First-principles data

At the r²SCAN+rVV10 level, HgTe$_{5}$ (P3$_{2}$21, #154) shows an average volume per atom of 33.2 Å³/atom. At the r²SCAN level, NiCoMgLiGe$_{2}$ (P4mm, #99) shows an average volume per atom of 15.0 Å³/atom. At the r²SCAN level, ZnNiHoSi$_{2}$ (P4/nmm, #129) shows an average volume per atom of 15.8 Å³/atom. According to r²SCAN, Ge2N3H (P63/m) has an average volume per atom of 14.6 Å³/atom. At the r²SCAN level, Ca$_{16}$Si$_{14}$BAsN$_{32}$ (P2, #3) shows an average volume per atom of 11.9 Å³/atom. At the r²SCAN+rVV10 level, Zn$_{3}$Mg$_{2}$O$_{8}$H$_{8}$Br$_{6}$ (P-1, #2) shows an average volume per atom of 14.3 Å³/atom. According to r²SCAN, Ti3Zn4Al5 (Pmmm) has an average volume per atom of 14.9 Å³/atom. According to r²SCAN, CsSrBi (P4/nmm) has an average volume per atom of 50.6 Å³/atom. According to r²SCAN, NbTa$_{5}$C$_{3}$ (P31m, #157) has an average volume per atom of 13.8 Å³/atom. At the GGA-PBEsol level, Tc$_{2}$BaB$_{2}$ (I4/mmm, #139) shows an average volume per atom of 18.3 Å³/atom. According to r²SCAN, MoTa$_{2}$O$_{6}$ (P4$_{2}$/mnm, #136) has an average volume per atom of 11.8 Å³/atom. At the HSEsol level, Be2B2O5 (Imm2) shows an average volume per atom of 6.9 Å³/atom. According to r²SCAN+U, Cu2GaRhO4 (P-3m1) has an average volume per atom of 11.3 Å³/atom. According to r²SCAN+U, PtNi$_{2}$O$_{4}$ (Cmmm, #65) has an average volume per atom of 10.9 Å³/atom. At the r²SCAN+U level, Cu$_{2}$CaO$_{2}$ (Pnma, #62) shows an average volume per atom of 13.7 Å³/atom. According to r²SCAN+rVV10, Ba2MgBi2F2 (P4/nmm) has an average volume per atom of 28.0 Å³/atom.